Crystal & Space group & System & Method & Remark & Result \\
\hline
aluminum nitride (AlN) & - & oxygen dopant on a nitrogen site, 1E20 defects/cm3 of charge -1, O relaxes away from the ideal site, phonon scattering by carriers not included & PBEsol (partly with r²SCAN force constants) + T-matrix and Boltzmann transport & the same calculation in r2SCAN missed its lab check on dopants that give free carriers & average inverse relaxation time for phonon-defect scattering at 2 THz (mass term only) 0.00071 ns⁻¹; average inverse relaxation time for phonon-defect scattering at 3 THz (mass term only) 0.0036 ns⁻¹; average inverse relaxation time for phonon-defect scattering at 4 THz (mass term only) 0.012 ns⁻¹; average inverse relaxation time for phonon-defect scattering at 6 THz (mass term only) 0.075 ns⁻¹; average inverse relaxation time for phonon-defect scattering at 8 THz (mass term only) 0.26 ns⁻¹; average inverse relaxation time for phonon-defect scattering at 12 THz (mass term only) 0.16 ns⁻¹ \\
the reactant complex of the gas-phase oxygen transfer MoOCl3 + CO → MoCl3 + CO2 & - & doublet & ωB97X-D3(BJ) & - & entropy change from the isolated reactants at 298 K and 1 bar -152.6 J/(mol K); Mo–C bond length (additional bond between the reactants) 2.32 Å; Mayer bond order of the additional Mo–C bond between the two reactants 0.33; Σq_Hirshfeld (atoms of reactant 1) -0.19 e; net spin population (α − β) on the first reactant moiety 0.99 \\
gaseous ZnI2 & - & name: zinc diiodide & ωB97M-V//ωB97X-D3(BJ) & - & contribution of zinc 4s atomic orbitals to the molecular orbital holding the excess electron in the relaxed anion 50 %; contribution of iodine 5p atomic orbitals to the molecular orbital holding the excess electron in the relaxed anion 33 %; proportion of the additional electron's orbital in the relaxed negative ion not described by the free atoms' occupied shells 14 %; r_rms of the extra electron's orbital in the relaxed anion 2.4 Å \\
amorphous InGaZnO4 (cooled at 3 K/ps) & - & Zn atom (neighbours O at 1.87, 1.89 and 1.97 Å; nearest metal Ga at 2.95 Å; 2.3 Å from the defect) at an O vacancy (charge +2; the missing O was bonded to 1 In, 1 Ga and 1 Zn; nearest metals Zn at 2.3 Å, Zn at 2.8 Å, Ga at 3.0 Å, Ga at 3.0 Å and In at 3.2 Å) & HSE06 ΔSCF on r²SCAN geometries & not checked against measurements; a learned potential made the glass; without the cell's charged background, about 0.2 eV higher per unit of positive charge & Zn 2p chemical shift in binding energy, referenced to the average of all Zn sites in the defect-free film 1.26 eV \\
one Re atom on free-standing monolayer 1H-WS2 with one W vacancy & - & where it lands, in a periodic sheet of 80 atoms & HSE06+rVV10 on r²SCAN+rVV10 geometries & the spin state depends on the k-mesh & highest occupied molecular orbital (HOMO) energy with respect to the vacuum on the atom's side of the sheet -4.43 eV; E_LUMO − E_vac (atom side) -3.91 eV \\
magnesium oxide (MgO) & - & boron dopant on a magnesium site, lowest-energy structure taken separately for each charge & DD-r²SCAN & not checked against measurements & (1-/0) charge transition level above the VBM 7.73 eV; pressure coefficient of ε(0/-1) − EV 53 meV/GPa; pressure dependence of the (0/-1) level depth below EC, d(EC − ET)/dP 11 meV/GPa \\
CaSi & Cmcm & Ca vacancy & r²SCAN + dilute-defect thermodynamics & not checked against measurements & effective defect formation energy in the stoichiometric compound at low temperature 1.42 eV \\
NO* on Ir(111) & - & - & rev-vdW-DF2 & this method missed its lab check on binding energies & harmonic free energy of adsorption at 10 Pa and 200 °C -0.99 eV; harmonic free energy of adsorption at 10 Pa and 300 °C -0.74 eV; harmonic free energy of adsorption at 10 Pa and 400 °C -0.49 eV \\
gaseous [BCl2(OiPr)]2 & - & - & PBE0-D3(BJ) & - & dipole moment of the molecule, μ 0.00 D; HOMO energy level -8.39 eV; theoretical ΔE_HOMO-LUMO 8.17 eV; zero-point energy (ZPE) 563.5 kJ/mol; S⦵(298 K) 539 J/(mol K); harmonic wavenumber of the strongest infrared band 989 1/cm \\
hydroxylated m-HfO₂(1̄11) surface (OH coverage: 2.3 nm⁻² terminal, 2.3 nm⁻² bridging) & - & band of the O-H stretch of OH bonded to two Hf (the higher in wavenumber of 2 such; one mode per cell) at the reacting site after the step O-HfCl3* + H2O → O-HfCl2(OH)* + HCl (earlier: HfCl4 binds at O-H and loses Cl as HCl), 1.3 nm² surface cell & r²SCAN+rVV10 & not checked against measurements; the product may have lower forms & IR intensity per cell from the dynamic dipole normal to the surface 1.4 km/mol \\
reaction Ir(C2H4)(Cp)* → Ir(C2H4)* + (Cp)* on Al/Ir-terminated IrAl(110) & - & - & RPBE//rev-vdW-DF2 & - & energy barrier for the surface reaction from the adsorbed initial state 0.62 eV \\
an extra Cu atom in amorphous Mo2C & - & relaxed from the largest voids, mean over sites & r2SCAN & a learned potential made the glass & net Bader charge on Cu at the saddle point of the lowest-barrier jump -0.21 e; V_Bader(Cu) at the lowest-barrier saddle point 12.0 Å^3; magnetic moment on Cu at the transition state for the lowest-energy-barrier hop 0.0 Bohr magnetons; nearest-neighbour distance of Cu at the saddle point of the lowest-barrier hop 2.06 Å \\
clean GaN(0001)-2×2 with Ga adatoms & - & reaction GaCH3(g) → GaCH3* (adsorption of a growth species), 1.05 nm² cell & RPBE//r²SCAN+rVV10 & not checked against measurements & E_ads (negative for exothermic adsorption) -1.88 eV \\
N on O's site in amorphous Ga2O3 & - & mean over sites, Fermi level at the conduction band minimum, against ½N2 and ½O2 & HSE06 (relaxed in HSE06) & a learned potential made the glass; not checked against measurements, and a related check on crystals missed & defect formation energy, q = +1 6.33 eV; defect formation energy, q = 0 4.71 eV; defect formation energy, q = -1 3.14 eV \\
monoclinic (P21/c) Hf0.25Zr0.75O2 with Sr on 3.12% of the cation sites and compensating vacancies on 1.56% of the O sites & - & stress-free, one quasi-random Zr24Hf7SrO63 cell & r²SCAN+rVV10 & not checked against measurements & pseudocubic short-axis length 5.129 Å; pseudocubic lattice parameter bpc, with apc ≤ bpc ≤ cpc 5.234 Å; length of the longest pseudocubic cell edge 5.295 Å \\
H-transfer step from adsorbed CCHCH₂CCCH₂CH₂CO to the Ru(0001) surface, CCHCH₂CCCH₂CH₂CO* → CCHCHCCCH₂CH₂CO* + H* & - & - & r²SCAN+rVV10//rev-vdW-DF2 & the same calculation in rev-vdW-DF2 missed its lab check & energy barrier for the surface reaction from the adsorbed initial state 0.51 eV \\
GaMe3 adsorbed on bare monoclinic ZrO2(-111) & - & molecular adsorbate, areal density 0.75 nm⁻² & ωB97M-V//r²SCAN+rVV10 & not checked against measurements & binding energy to the surface (negative if bound) -1.58 eV \\
ruthenium aluminide (RuAl) & Pm3̄m & magnesium dopant on a ruthenium site & PBEsol & not checked against measurements & defect formation energy relative to the lowest-energy Mg site at the Ru-rich limit where a native defect becomes spontaneous 1.07 eV; defect formation energy relative to the lowest-energy Mg site at the Al-rich limit where a native defect becomes spontaneous 0.00 eV; formation energy relative to the most stable Mg site, at the midpoint of the chemical potential range 0.00 eV \\
diamond cubic Si & Fd-3m & S on Si's site next to interstitial C, charge +1, spin 1/2, about Cs symmetry, nucleus: Si with 4 Si at 2.35 Å, 5.43 Å from the atom with the most spin, mean of 2 alike & r²SCAN on HSE06 geometries & the isotropic part lacks core polarization & ²⁹Si a_iso -3.90 MHz; anisotropic ²⁹Si hyperfine constant b (A∥ = a + 2b) -1.12 MHz \\
Al_N defect in a freestanding h-BN monolayer & - & - & rev-vdW-DF2 & the same atoms are lower as another defect; depends on the cell's size; a lower bound, as the guest's own compounds aren't counted; not checked against measurements & ΔEf, neutral charge state, B-rich, Al supplied by fcc Al 6.15 eV; ΔEf, neutral charge state, N-rich, Al supplied by fcc Al 8.70 eV \\
Al₃Zr₄ & P6/mmm & - & r²SCAN with spin–orbit coupling + Boltzmann transport & the same calculation in r2SCAN missed its lab check & electrical resistivity due to phonon scattering at 295 K, current along a 29.9 μΩ cm; electron-phonon resistivity at 295 K along [001] 14.8 μΩ cm; direction-averaged phonon-limited resistivity at 295 K 22.3 μΩ cm \\
aqueous cleavage of the In-O bond of In(OH)2(H2O)-OIn(OH)2(H2O) (a cluster model of In2O3) by oxalic acid & - & with 3 extra explicit water molecules and 1 M etchant, route where the new group first attaches to the metal & PBE0-D3(BJ)/SMD//B3LYP-D4 & this method missed its lab check; the change with temperature is unreliable; rough, as its top isn't a saddle; the metal has fewer neighbors than in many solids, so may react far more easily than its film; the metal may hold too few waters; ωB97M-V's barriers on metals are below measured ones; forms with a further bridge, which can be much lower, were left out & per-bond log10 TST rate (rate in s⁻¹) for 1 M etchant at T = 80 °C 5.3 \\
titanium silicon carbide (Ti₃SiC₂) & P6₃/mmc & - & RPBE + Boltzmann transport & the same calculation in r2SCAN missed its lab check & electrical resistivity due to phonon scattering at 673 K, current along a 44.1 μΩ cm; electron-phonon resistivity at 673 K along [001] 60.7 μΩ cm; direction-averaged phonon-limited resistivity at 673 K 48.5 μΩ cm \\
splitting of surface-bound BN into adsorbed boron and nitrogen atoms on Al/Rh-terminated RhAl(110) & - & - & optB88-vdW//rev-vdW-DF2 & not checked against measurements & reaction energy at infinite separation of the adsorbed species 0.94 eV \\